DFT results

crystal & space group & system & method & mean distance to the nearest neighbour [Å] & distance between the film's outermost nuclei [Å] & shortest distance between two atoms [Å] \\
\hline
Cu3Ge & I4/mmm & (100) surface, 14.7 Å film & r2SCAN & 2.535 & 13.04 & 2.470 \\